First-principles data

HISS gives O-vacancy defect near the interface of an amorphous Al₂O₃ film on amorphous InGa₃Zn₂O₈ (2.4 Å into the amorphous InGa3Zn2O8 from interface 1, at a site bonded to 2 Ga + 2 Zn) (remark: one site in one model; a metastable level in HSE06; the glass itself may hold the carrier; includes a wider rearrangement of the stack; not converged with the cell's size; the same calculation in HSE06 missed its lab check) a transition level above valence band of amorphous InGa3Zn2O8 (+1/0) of 3.21 eV.